Computed values

A neutral Si vacancy (site 4 of 6) in Si8C7Ge (space group Pmm2) (32-atom cell, from the pure elements) was studied in MACE-MPA-0 (machine-learned potential), where its defect formation energy equals 5.15 eV.
Si-site As (next to 6 Pd and 3 Sc) in orthorhombic ScHfPd4Si2 (space group Amm2) (1 in 8) was studied in r²SCAN, where its DOS within ~0.4 eV of E_F equals 0.440 states/eV per atom.
Within HSE12s, Sn-site Ge in A15 V3Sn (1 in 8) is found to have a DOS within ~0.4 eV of E_F of 0.839 states/eV per atom.
Within r²SCAN, monoclinic Mg3Y4Ru2(110) (space group P2/m) (3.4 Å film) is found to have an E_surf of 1.11 J m⁻².
Ge-site In in tetragonal LuCo2Ge2 (space group I4/mmm) (1 in 10) was studied in r2SCAN+SOC, where its DOS within ~0.4 eV of E_F equals 0.539 states/eV per atom.
Within r2SCAN+D3(BJ), S-site As (site 2 of 5) in monoclinic NbW2S5Te (space group Cm) (20% As) is found to have a DOS within ~0.4 eV of E_F of 0.483 states/eV per atom.
orthorhombic CeNiAlSi3 (space group Cmcm) was studied in r²SCAN, where its V/N equals 16.5 Å³/atom.
Within HSE, a neutral O interstitial in KMgAgS2 (space group P2/c) (40-atom cell, from the pure elements) is found to have a defect formation energy of -0.88 eV.
ZrTi3Ni4In2Sb2 (space group C2) was studied in PET-OMat-S (machine-learned potential), where its ΔE_f equals -0.49 eV/atom.
A neutral interstitial H atom in tetragonal BaPt2Zn2 (space group I4/mmm) (25-atom cell) was studied in HSE03, where its DOS within ~0.4 eV of E_F equals 0.296 states/eV per atom.
Within r2SCAN+D3(BJ)+SOC, alpha-yttrium fluorosulfide(100) (space group P4/nmm) (20.5 Å film) is found to have an electron affinity χ of 3.87 eV.
Within HSE, a neutral S vacancy defect (4-fold site) in triclinic In3S4 (space group P-1) (35-atom cell, In-rich) (remark: doubtful: it includes the strain energy of another functional's geometry) is found to have a defect formation energy of 0.37 eV.
Within HSEsol, TaNi2Ge3 (space group P4/mmm) is found to have a theoretical electronic band gap of 0.00 eV.
Within LDA, rhombohedral SnSi6C7 (space group R3) is found to have a ΔE_f of -0.09 eV/atom.
monoclinic Bi2SSeTe (space group C2/m) was studied in PBE0, where its theoretical electronic band gap equals 1.09 eV.
Within r²SCAN, hexagonal Ti6CoSe2(10-10) (space group P-62m) (11.9 Å film) is found to have an E_surf of 1.31 J m⁻².
orthorhombic MnCoGe(001) (space group Pnma) (3.5 Å film) was studied in GGA-PBEsol, where its DOS within ~0.2 eV of E_F equals 1.001 states/eV per atom, its spin polarisation near the Fermi level equals -47.91 % and its maximum local spin moment equals 3.175 μ_B.
Li substituting for Au in AuCu3 (space group Pmmm) (1 in 8) was studied in HSE, where its DOS within ~0.4 eV of E_F equals 0.233 states/eV per atom.
orthorhombic PbSi2Ge2O9 (space group Ama2) was studied in r²SCAN, where its density equals 5.092 g/cc, its average nearest-neighbor distance equals 1.754 angstrom, its lattice parameter along the a axis equals 9.672 angstrom, its b equals 6.413 angstrom, its lattice parameter c equals 11.62 angstrom and its average distance between Si and its 4 nearest neighbours equals 1.698 angstrom.
Within r²SCAN, a neutral interstitial He atom in trigonal KAgHfF6 (space group P312) (27-atom cell, from the pure elements) is found to have a defect formation energy of 0.05 eV.
orthorhombic TiNbSi (space group Ima2) was studied in r²SCAN, where its DOS within ~0.4 eV of E_F equals 0.603 states/eV per atom and its mixing energy relative to Ti2Si and Nb2Si in the I4/mcm structure equals -24.89 meV per atom.
Within r²SCAN, orthorhombic Cr3MoFe2 (space group Amm2) (remark: doubtful) is found to have a DOS within ~0.4 eV of E_F of 0.651 states/eV per atom, a spin polarisation near the Fermi level of -10.60 % and a maximum local spin moment of 2.713 μ_B.
Ti-site Ru in triclinic MnTiVSe4 (space group P1) (1 in 4) was studied in r²SCAN, where its energy of substitution equals 2.85 eV.
rhombohedral nickel titanate (NiTiO3) (space group R3c) was studied in HSE (remark: not the ground state), where its theoretical width of the largest electronic gap close to E_F equals 3.863 eV, its theoretical E_gap (HOMO-LUMO) equals 3.863 eV and its maximum local spin moment equals 1.731 μ_B. In the lab, NiTiO3 (trigonal, R-3) shows an ordered moment of 2.2 μB (for Ni, 4.2 K).